Computed values

orthorhombic Sn3Ge2 in Imm2, under uniaxial strain of -1.5% in the [001] direction by r²SCAN -> largest Sn–ligand distance in the first coordination shell 2.823 angstrom, average transverse strain 0.459 %
rhombohedral Ca2NiPdO6 in R-3, ordered R-3 structure with 0% unlike-atom pairs by r²SCAN -> volume 11.9 A^3/atom
tetragonal Ru5Pt4 in I4/mmm, under uniaxial strain of +3% in the [110] direction by r²SCAN -> volume 14.4 A^3/atom
tetragonal Mg3Co4Ga in P4/mmm by GGA-PBEsol -> N(E) within ~0.2 eV of E_F 1.176 states/eV per atom, spin polarization around the Fermi energy -58.30 %, Hill-averaged shear modulus G_H 64.12 GPa, Hill-averaged Young's modulus 162.3 GPa, elastic stiffness constant C11 171.9 GPa, elastic stiffness constant C12 99.96 GPa
ZrWO4 in I41/amd by GGA-PBEsol -> N(E) within ~0.4 eV of E_F 0.662 states/eV per atom, Hill-averaged shear modulus G_H 97.27 GPa, Hill-averaged Young's modulus 262.2 GPa, Poisson's ratio (Hill) 0.348, longitudinal wave velocity of the polycrystalline aggregate 6.753 km/s, transverse wave speed c_T in a polycrystalline solid 3.262 km/s
rhombohedral Sn2HfGeO6 in R3 by TM -> electron effective mass m* 0.90 mₑ
chalcopyrite AgAlS2 in I-42d, +2% (100) biaxial strain, out-of-plane dimension fixed by r²SCAN -> strain energy E_s 7.392 meV/atom, mean in-plane stress σ_∥ (positive = tensile) 2.747 GPa
β-MnB, +1.5% uniaxial deformation along [010], cell otherwise fixed by GGA-PBEsol -> N(E) within ~0.2 eV of E_F 0.574 states/eV per atom, spin polarization around the Fermi energy 30.85 %, maximum atom-resolved spin moment 1.846 Bohr magnetons, strain energy E_s 2.862 meV/atom, axial stress under uniaxial loading (tensile positive) 7.868 GPa